First-principles data

Experimentally, unstrained MnP4 (monoclinic 8-layer (8L), C2/c) has a band gap of 0.28 eV (single crystal, thermal gap, twice the resistivity activation energy, resistivity vs temperature).
Q: What does hybrid DFT (HSE06) give for 2-MnP4 [P-1] (-1% biaxial strain in the (010) plane)?
A: The calculated band gap is 1.6 eV.

Q: What does hybrid DFT (HSE06) give for Rb2SrMgBi2 [P-4m2] (on the lattice of Cs2SrMgBi2)?
A: The calculated band gap is 0.8 eV.

Q: What does MS2 give for ScTe [P63/mmc]?
A: The calculated band gap is 0.0 eV.

Q: What does HSEsol+SOC give for Cd4S3Te [Cm] (-1.5% uniaxial strain along [100], other dimensions held)?
A: The calculated band gap is 1.2 eV.

Task: estimate the DFT (r2SCAN) result for GaV4C2P [P-6m2].
Answer: calculated band gap 0.0 eV

Task: estimate the hybrid DFT (HSE06) result for Sr3SeTe2 [C2/m].
Answer: calculated band gap 2.5 eV

Q: What does hybrid DFT (HSE06) give for CoScHf [Ima2]?
A: The calculated band gap is 0.0 eV.

Task: estimate the DFT (PBEsol) result for ordered In0.5Ga0.5As0.5Sb0.5 [Pmm2] (-1.5% uniaxial deformation along [100]).
Answer: calculated band gap 0.0 eV

Q: What does hybrid DFT (HSE06) give for CsK3Ag2As2 [Pm]?
A: The calculated band gap is 1.5 eV.

Task: estimate the OFR2 result for Sc2SeTe2 [R-3m] (sheared by +1.5% between the [1-100] and [11-20] axes).
Answer: calculated band gap 0.3 eV

As measured, unstrained BaSi2 (orthorhombic, BaSi2 type, Pnma) has a band gap of 1.3 eV (300 K, indirect; one of two listed values).
Task: estimate the DFT (r2SCAN) result for trigonal BaSi2 [P-3m1] (-2.25% biaxial strain in the (11-20) plane, other dimensions held).
Answer: calculated band gap 0.0 eV

Q: What does DFT (r2SCAN) give for HfSeH2 [Pmn21]?
A: The calculated band gap is 0.4 eV.

Q: What does r2SCAN+SOC give for Ga5NAs4 [I-4]?
A: The calculated band gap is 0.7 eV.

Q: What does r2SCAN+D3(BJ) give for B2Al4P5As [P3m1]?
A: The calculated band gap is 1.0 eV.

Measurements on unstrained SiC (β (cubic, diamond-type), F-43m) find a band gap of 2.2 eV.
Q: What does hybrid DFT (HSE06) give for zinc-blende SiC (+1% biaxial strain parallel to (111), zero out-of-plane strain)?
A: The calculated band gap is 2.3 eV.

Task: estimate the hybrid DFT (HSE06) result for HgCd2SSe2 [P1].
Answer: calculated band gap 1.1 eV